Calculated properties

## Ta3Ga2N(211) slab (P4132, no. 213)
DFT-r2SCAN results
specific surface energy: 2.11 J m-2

## Ga2SnO4(131) slab (Ama2, no. 40)
DFT-r2SCAN results
specific surface energy: 0.96 J m-2